DFT results

Heusler Fe2VGa by r2SCAN => normalized volume derivative of the magnetic moment, (V/M)(dM/dV) 1.79, bulk modulus 159 GPa
Y2Sc2Rh (C2/c) by r2SCAN => net magnetic moment μ 0.19 μ_B/atom
Mg3Ru2RhSn3 (P-62m) by r2SCAN => ⟨V_Bader⟩(Mg) 5.6 Å3, ⟨V_Bader⟩(Ru) 22.9 Å3, ⟨V_Bader⟩(Rh) 26.8 Å3, ⟨V_Bader⟩(Sn) 22.6 Å3
BiSn3Te4 (R-3m) by r2SCAN+rVV10 => n(Bi 6s) per atom summed over filled states 2.0, Bi 6s-band center vs. EF (occupied states) -11.56 eV, n(Bi 6p) per atom summed over filled states 2.8, Bi 6p-band center vs. EF (occupied states) -3.83 eV, n(Sn 5s) per atom summed over filled states 1.9, Sn 5s-band center vs. EF (occupied states) -6.87 eV